Calculated properties

crystal & symmetry & system & theory & remark & substitution energy [eV] \\
\hline
TaW2 & I4/mmm & Mo substituting for W, 1 in 18 & r2SCAN+SOC & doubtful: it includes the strain energy of another functional's geometry & -0.11 \\